Calculations on splitting of chemisorbed Ti(CH$_{3}$)Cl$_{3}$ into adsorbed Ti(CH$_{3}$)Cl$_{2}$ and a chlorine adatom on Al-terminated Al$_{3}$Ti(110) with harmonic transition-state theory on r2SCAN+rVV10//rev-vdW-DF2 (remark: the same calculation in rev-vdW-DF2 missed its lab check on barriers) yield a log10 of the forward rate constant in s⁻¹ at 200 °C of 7.1, a log10 of the forward rate constant in s⁻¹ at 300 °C of 8.2, a log10 of the forward rate constant in s⁻¹ at 400 °C of 9.0 and a log10 of the reaction probability per gas-surface collision at 300 °C of 0.0. Calculations on a Ga atom (bonded to 4 O; 3.77 Å from the defect) at an O vacancy (charge 0; the missing O was bonded to 1 Ga and 3 Zn; nearest metals Zn at 1.2 Å, Ga at 1.4 Å, Zn at 3.0 Å, Zn at 3.2 Å and Ga at 3.2 Å) in a-In–Ga–Zn–O with cation ratio In:Ga:Zn = 1:3:2 with HSE06 on r2SCAN geometries (remark: such values missed their lab check; a learned potential made the glass; includes a lasting rearrangement of the glass) yield a ⁷¹Ga C_Q of -17.9 MHz. Calculations on the reaction O-TiCl3* + H2O → O-TiCl2(OH)* + HCl (co-reactant's ligand exchange; following O-H* + TiCl4 → O-TiCl3* + HCl; the grafted Ti is bonded to one O and one OH of the surface) on amorphous HfO$_{2}$ surface with 6.7 OH groups per square nanometer (lateral cell size 1.19 nm²) with transition-state theory on HSE06-D3(BJ)//r2SCAN+rVV10 (remark: r2SCAN+rVV10 missed its lab check on barriers; one patch of a glass that a learned potential made; the products lie above the transition state) yield a log10(r/s⁻¹) per free site from the gas at 1 Torr and 100 °C of 2.9, a log10(r/s⁻¹) per free site from the gas at 1 Torr and 200 °C of 2.7, a log10(r/s⁻¹) per free site from the gas at 1 Torr and 300 °C of 2.6, a log10(r/s⁻¹) per free site from the gas at 1 Torr and 400 °C of 2.6, a log10 of the first-order rate constant in s⁻¹ for barrier crossing from the adsorbed state at 100 °C of 5.9 and a log10 of the first-order rate constant in s⁻¹ for barrier crossing from the adsorbed state at 200 °C of 7.2. Calculations on diffusion of the interstitial Cu along the Σ7 (321)[-111] symmetric tilt grain boundary in rock-salt TiN with RPBE (remark: not checked against measurements) yield a segregation energy relative to the same defect in bulk TiN (negative = favourable) of -5.44 eV. Calculations on (CH3)3CNH2 adsorbed on Rh(111) precovered with 1.9 (EtCp) per nm² (1.57 nm² cell) with rev-vdW-DF2 yield a shortest N–Rh bond length between adsorbate and surface of 2.18 angstrom, a longest intra-adsorbate C-C bond length of 1.54 angstrom and a C–N bond length in the adsorbate of 1.50 angstrom. With RPBE on rescaled r2SCAN geometries, we obtain for B$_{\mathrm{i}}$ diffusion in cubic zirconium(III) nitride [Fm$\bar{3}$m] (host N pushed off its site and replaced by B in the relaxed initial state) (remark: not checked against measurements) a migration barrier for 3D diffusion without ZPE correction of 2.45 eV and an energy barrier to diffusion in 3D with zero-point vibrational energy from r2SCAN of 2.42 eV. With LAK on r2SCAN geometries, we obtain for a Zn atom (bonded to 3 O; 3.43 Å from the defect) at an O vacancy holding one H (charge +1; as H on metal; the missing O was bonded to 1 Ga and 2 Zn; nearest metals Ga at 1.8 Å, Zn at 1.9 Å, Zn at 2.1 Å, Zn at 2.9 Å and Ga at 3.3 Å) in amorphous In-Ga-Zn oxide (In:Ga:Zn = 2:1:3) (remark: such values missed their lab check; a learned potential made the glass) a ⁶⁷Zn quadrupole coupling constant (C_Q) of 52.2 MHz. With HSE06 ΔSCF on r2SCAN+rVV10 geometries, we obtain for a Cl atom (bonded to Hf; accepting an H bond from O; one of 3 alike) of intact adsorbed HfCl4 on amorphous Ta$_{2}$O$_{5}$ with a surface OH density of 4.7 nm⁻² (coverage = 0.79/nm2) (remark: its lab check passed, but had no case like this; one small patch, and a learned potential made the glass; the surface is metastable, as it has a lower form) a Cl 2p3/2 BE (vs. E$_{vac}$ of the adsorbate-free surface, one-point calibration to experiment) of 203.09 eV. Calculations on a mercury-for-tin substitution (Hg$_{\mathrm{Sn}}$) in rutile tin(IV) oxide (charge +1, spin 1/2, about C2h symmetry, nucleus: Hg with 6 O at 2.04 to 2.21 Å, part of the defect, 2.21 Å from the atom with the most spin) with DD-PBE0 on HSE06 geometries (remark: the isotropic part lacks core polarization) yield a ¹⁹⁹Hg isotropic hyperfine coupling constant A$_{iso}$ of -1114 MHz and an anisotropic ¹⁹⁹Hg hyperfine constant b (A∥ = a + 2b) of 93.8 MHz. With HSE06 ΔSCF, we obtain for an N atom (bonded to 3 Ga at 1.81 to 1.89 Å; 2.7 Å from the defect's centre; 1.2 Å into the GaN from the interface at the N face (000-1) of GaN) at an N vacancy (charge +3; 3.3 Å into the GaN from the interface at the N face (000-1) of GaN) in a stack of polar-oriented GaN with Si$_{3}$N$_{4}$ overlayers (remark: atoms' shifts narrowly missed their lab check; one small model of the interface) a change in the same atom's N 1s binding energy on introducing the defect of 1.64 eV. Calculations on the reaction Al(CH3CH(CH2)CH3)3I* + Cu* → Al(CH3CH(CH2)CH3)2I* + Cu(CH3CH(CH2)CH3)* on Al/Cu-terminated η2-CuAl(001) (axes b < c < a) with rev-vdW-DF2 (remark: this method missed its lab check; DFT didn't follow the whole path) yield a reaction barrier referenced to the separately adsorbed reactants of 0.43 eV. With HSE06-D3(BJ)//r2SCAN+rVV10, we obtain for the reaction PH2* → PH* + H* (decomposition of an adsorbed fragment; the group's H moves to a surface Si atom that is three or more bonds from its site, and its P atom bonds to a surface Si atom that is bonded to its site) at two neighbouring rebonded atoms at a step's foot (Si-PH2 and Si-H) on otherwise adsorbate-free Si(001)-(2×1) slab containing rebonded SB steps (lateral cell area of 4.73 nm²) (remark: not checked against measurements; a bare dimer is flat rather than buckled in some state; the steps were kept buckled, though a level form with spins is lower in some methods) a reaction energy ΔE of -0.65 eV. With PBEsol ΔSCF on r2SCAN+rVV10 geometries, we obtain for an N atom (bonded to 2 H and C, and to Ru of the surface) of intact adsorbed MeNH2 on Ru(0001) with 1 ML of H in fcc sites (coverage = 0.99/nm2) (remark: its lab check passed, but had no case like this) an E$_{B}$(N 1s) (E$_{F}$ = 0, calibrated to one experimental line) of 399.66 eV. Calculations on Si$_{2}$H$_{6}$* → 2 SiH$_{3}$* over Si-terminated tetragonal MoSi$_{2}$(112) bearing 4.8 Cl atoms/nm² (lateral cell area: 1.24 nm²) with harmonic transition-state theory on RPBE//rev-vdW-DF2 (remark: the surface itself rearranges; the layer rearranges into a higher form than its reference, and a lower one may exist; DFT didn't follow the whole path; further bonds break past the saddle) yield a log10 of the reverse rate constant in s⁻¹ at 300 °C, per site at unit coverages of 0.0 and a log10 of the reactive sticking coefficient at 300 °C, neglecting site blocking by the layer of -22.3. Calculations on a rhenium-for-aluminum substitution (Re$_{\mathrm{Al}}$) in aluminium nitride (total magnetic moment 1 μB for q = +1 and 0 μB for q = 0) with DD-r2SCAN yield a generalized coordinate change ΔQ, charge states +1/0 of 1.95 amu^½ Å and a maximum ionic displacement between the +1 and 0 charge states of 0.13 angstrom. With HSE06 at r2SCAN's lattice, we obtain for a phosphorus–fluorine defect pair (P$_{\mathrm{Si}}$–F$_{\mathrm{i}}$) in zinc-blende Si$_{0.5}$Ge$_{0.5}$ (an ordered alloy, charge 0, Cs symmetry, local vibrational mode: the highest of 7, mostly of atoms other than the defect's F and P) a harmonic vibrational frequency (64-site supercell, single k-point) of 438 cm^-1. Calculations on a nitrogen–vacancy defect pair (N$_{\mathrm{i}}$–V$_{\mathrm{Al}}$) in orthorhombic AlHf [Cmcm] (in a hole beside the vacant site) with LAK + defect scattering theory (remark: not checked against measurements) yield an isotropic average of the dilute-limit defect resistivity per at.% of 30.4 μΩ cm per at.%. Calculations on the protonolysis reaction BI(CH$_{3}$)$_{2}$(g) + HI(g) → BI$_{2}$CH$_{3}$(g) + CH$_{4}$(g) with ωB97M-V//ωB97X-D3(BJ) (remark: this method missed its lab check on activation energies) yield an activation enthalpy ΔH‡ at 298 K for the singlet pathway from isolated reactants of 98.2 kJ mol⁻¹. With DD-r2SCAN, we obtain for an iron-for-boron substitution (Fe$_{\mathrm{B}}$) in c-boron nitride (N↑ − N↓ equivalent to 0 μB at q = +1 and 1 μB at q = 0, higher-lying local minimum at q = 0) (remark: a lower electronic state was found) a charge-state transition level (+/0) referenced to the VBM of 2.18 eV and a charge-state transition level (+/0) under the CBM of 4.50 eV. With PBEsol at r2SCAN's lattice, we obtain for Y on La's site next to interstitial O in hexagonal La2O3 [P-3m1] (charge +2, at a 4-fold site of O, C1 symmetry, local vibrational mode: the 2nd highest of 2) (remark: its lab check passed, but had no case like this; the structure may be metastable in r2SCAN) a harm. freq. of 899 cm^-1. Calculations on a Zn atom (bonded to 4 O; 3.33 Å from the defect) at an O vacancy with one H 3.6 Å away (charge -1; as H on metal; the missing O was bonded to 4 Zn; the metals nearest to the vacant site are Zn at 1.6 Å, In at 1.6 Å, Zn at 1.9 Å, Zn at 3.3 Å and Zn at 3.5 Å) in a-In–Ga–Zn–O with cation ratio In:Ga:Zn = 1:3:6 with DFT-r2SCAN (remark: not checked against measurements; a learned potential made the glass; metals trap two of the electrons, and in HSE06 such forms are almost never as stable as charge +1; without the cell's charged background, about 0.2 eV higher per unit of positive charge; with the core hole its sign may differ) yield an initial-state zinc 1s core-electron binding energy minus its mean value in the film without defects of 0.07 eV and a ΔE$_{B}$(Zn 1s, initial state) with respect to the same site in the defect-free cell of 0.01 eV. With r2SCAN+rVV10//rev-vdW-DF2, we obtain for the SiHCl$_{3}$* → SiCl$_{3}$* + H* step on Si-terminated Mo$_{3}$Si(110) at a CO precoverage of 3.0 nm⁻² (lateral cell area: 1.35 nm²) (remark: the same calculation in rev-vdW-DF2 missed its lab check on clean surfaces' barriers; any barrier to entering the layer is left out) an E$_{TS}$ relative to the gas-phase reactant of -0.50 eV. Calculations on the band of the Al-Cl stretch of Cl bonded to Al (one mode per cell) at the reacting site after the step O-AlCl2* + H2O → O-AlCl(OH)* + HCl (earlier: AlCl3 monomer binds at O-H and loses Cl as HCl) on amorphous InGaZnO4 with 6.9 OH per nm² (1.2 nm² cell) with DFT-PBEsol (remark: not checked against measurements; one small patch, and a learned potential made the glass; the product may have lower forms) yield an IR band intensity per simulation cell (electric field along the surface normal) of 21 km/mol. Calculations on an ordered monolayer of the alcohol C18H38O (R-OH → RO* + H*, R = octadecyl, H* on a surface anion) on bare β-Ga2O3(010) (2.91 molecules per nm², 2 per cell) with optB88-vdW on rev-vdW-DF2 geometries (remark: this kind of calculation missed its lab check; such changes were mostly too negative) yield a WF shift vs. uncoated substrate (flat-band vacuum-level step) of -1.41 eV.